Computed values

Q: What does PBE give for a freestanding sheet of Bi2SeTe2 (remark: doubtful)?
A: The electron affinity is 4.90 eV.

Q: What does HSE06 give for a freestanding sheet of Sb2Te3 (remark: doubtful)?
A: The computed smallest direct gap is 1.197 eV.

Task: estimate the PBEsol result for Sn3Cu in P63/mmc, no. 194.
Answer: lattice constant a 7.478 Å, lattice constant c 3.897 Å, density 7.385 g/cm³, mean distance to the nearest neighbour 2.718 Å and shortest distance from Sn to another atom 2.718 Å

Q: What does PBEsol give for Hg2GeSe4 in I-4, no. 82 (under biaxial strain of +1.5% in the (100) plane)?
A: The energy relative to the unstrained cell is 1.293 meV/atom and the mean in-plane stress, positive in tension is 0.553 GPa.

Task: estimate the PBEsol result for SnHfGe2O8 in Cmm2, no. 35 (under biaxial strain of +1.5% in the (001) plane).
Answer: longest distance from Ge to its first shell of neighbours 1.989 Å and strain normal to the (001) plane -0.914 %

Task: estimate the PBE result for TaSiC2 in P63mc, no. 186 (in the unit cell of TiSiC2).
Answer: density of states within about 0.2 eV of the Fermi level 0.312 states/eV per atom

Task: estimate the r2SCAN+SOC result for TiSnPb2O6 in Fm-3m, no. 225.
Answer: computed band gap 2.81 eV

Task: estimate the HSE06 result for Ti2ZrPb3O9 in P4mm, no. 99 (under biaxial strain of +2% in the (001) plane).
Answer: computed band gap 2.95 eV

Task: estimate the r²SCAN result for IrRuO4 in Cmmm, no. 65.
Answer: formation energy -1.09 eV/atom

Q: What does PBE give for a freestanding sheet of VHf3Se8 (isotropic in-plane strain of +1.6%) (remark: doubtful: the average over energy may be far from the value at the Fermi level itself, and can even change the other way)?
A: The density of states within about 0.2 eV of the Fermi level is 0.515 states/eV per atom.

Q: What does PBE give for GaY3C in Pm-3m, no. 221 (remark: doubtful)?
A: The density of states within about 0.2 eV of the Fermi level is 0.219 states/eV per atom.

Task: estimate the PBE+U result for Cs6Ni2O5 in C2/m.
Answer: magnetic moment 0.00 μB/atom

Task: estimate the EAM (force field) result for CuCoMo6 in Pm-3, no. 200.
Answer: shear modulus (Hill average) 95.64 GPa, Young's modulus (Hill average) 247.4 GPa, elastic constant C11 384.5 GPa, elastic constant C12 107.4 GPa, elastic constant C44 74.35 GPa and Poisson's ratio (Hill average) 0.293

Task: estimate the PBEsol result for Zn4SiS6 in Cc, no. 9.
Answer: formation energy -0.72 eV/atom

Task: estimate the PET-MAD-S 1.6 (machine-learned potential) result for TiTaNb2Co4 in Amm2 (-1.6% uniaxial strain along [001]).
Answer: volume 13.6 Å³/atom

Q: What does PBEsol give for Na6CTe in Pmmm, no. 47?
A: The density of states within about 0.2 eV of the Fermi level is 0.261 states/eV per atom.